Computed values

Crystal  Space group  Theory  Hole mass (harmonic mean over directions) [m_e]
K5Cl3Br2  Immm  PBE  1.868